a Si dangling bond (backed by three C) near the interface of Al2O3 on 4H-SiC(0001), 0.8 Å into the 4H-SiC from interface 1, the Si face, (0001), of 4H-SiC against Al2O3, total charge 0, reaction: Si• + HCl → Si-Cl + H | r²SCAN (remark: one path at one site in one model; not checked against measurements) | total-energy change from separated reactants to separated products: 0.19 eV
Si dangling bond back-bonded to three Si atoms near the Si2N2O/Si(001) interface, 1.0 Å into the Si from interface 2, total charge 0, reaction: Si• + H2 → Si-H + H | HISS (remark: one path at one site in one model; an end point may not be fully relaxed; the same calculation in HSE06 missed its lab check) | total-energy change from separated reactants to separated products: 1.16 eV
a Ge dangling bond (backed by three Ge) near the interface of GeO2 on Ge(111), 1.0 Å into the Ge from interface 1, total charge 0, reaction: Ge• + H2 → Ge-H + H | RPBE (remark: one path at one site in one model; may include a change elsewhere in the stack; not checked against measurements) | total-energy change from separated reactants to separated products: 1.81 eV